Simulation summary

Task: estimate the PBEsol ΔSCF on r2SCAN+rVV10 geometries result for a surface Ga atom (bonded to 5 O; 1.8 Å below the adsorbate-free surface's top heavy atom) beside reacted WF6 (split into F5W (on Ga and O) and F (on Ga)) on pristine β-Ga2O3(010) (coverage 0.73 per nm²) (remark: its lab check passed, but had no case like this; the surface is metastable, as it has a lower form; its calibration, in a metal, may not carry over; other products may be lower).
Answer: Ga 2p3/2 binding energy (referenced to the vacuum level of the adsorbate-free surface, calibrated to one measured line) 1123.26 eV

Task: estimate the HSE06 ΔSCF on r2SCAN geometries result for an In atom (with a share of the trapped electrons; neighbours O at 2.14, 2.16 and 2.16 Å; H at 2.01 Å; nearest metal Zn at 2.76 Å; 1.71 Å from the defect) at an O vacancy holding one H (charge -1; as H on metal; the missing O was bonded to 4 In; nearest metals In at 1.7 Å, In at 2.4 Å, In at 2.5 Å, In at 2.5 Å and Zn at 2.8 Å) in non-crystalline In-Zn oxide of metal composition In:Zn = 2:1 (remark: not checked against measurements; a learned potential made the glass; it may ionize in a larger cell; metals trap two of the electrons, and in HSE06 such forms are almost never as stable as charge +1; includes a lasting rearrangement of the glass; without the cell's charged background, about 0.2 eV higher per unit of positive charge).
Answer: In 3d core-level shift (CLS) from the mean In binding energy in the pristine film -0.43 eV

Q: What does HSE06 give for a complex of carbon incorporated on the oxygen sublattice and a potassium interstitial defect in alpha-quartz SiO2 (charge 0, spin 1/2, about C1 symmetry, nucleus: Si with 3 O at 1.61 to 1.65 Å and 1 C at 1.84 Å, part of the defect, 1.84 Å from the atom with the most spin) (remark: the isotropic part lacks core polarization)?
A: The ²⁹Si Fermi contact term is 44.4 MHz and the axial spin-dipolar term b of the ²⁹Si A-tensor (A∥ = a_iso + 2b) is -1.67 MHz.

Q: What does r²SCAN give for an O atom (bonded to 3 Ga; 2.36 Å from the defect) at an O vacancy holding two H (charge 0; as two H on metals; the missing O was bonded to 3 Ga; nearest metals Ga at 2.0 Å, Ga at 2.1 Å, Ga at 2.5 Å, Ga at 3.4 Å and In at 3.5 Å) in non-crystalline In-Ga oxide of metal composition In:Ga = 1:5 (remark: not checked against measurements; a learned potential made the glass; with the core hole its sign may differ)?
A: The O 1s BE shift (initial state only) vs. mean O BE of the defect-free film is 0.26 eV and the defect-induced initial-state shift in the O 1s binding energy of the same atom is 0.17 eV.